Simulation summary

| Compound | Symmetry | Method | Remark | Result |
|---|---|---|---|---|
| ZnTe(110) with a Mg overlayer | - | r2SCAN with HSE06 band edges | this method failed a lab check: a barrier's change between two contacts on one III–V crystal; this method failed a lab check: a barrier's change between two nitrides or other such compounds on Si or Ge | electron barrier height 0.778 eV; hole barrier height 1.18 eV |
| magnesium orthotellurate | R-3 | hybrid DFT (HSE06) | - | computed Eg^dir 5.34 eV; computed band gap with SOC 5.11 eV |
| Na(111)/Pd3Te2(021) junction | - | r2SCAN+rVV10 | - | shortest nearest-neighbor distance across the interface 2.77 Å |
| Bi2 O6 Sc1 | P321 | DFT (r2SCAN) | - | misfit strain ε on the SrTiO3(111) substrate (optimal simple match with symmetry preserved) 3.26 % |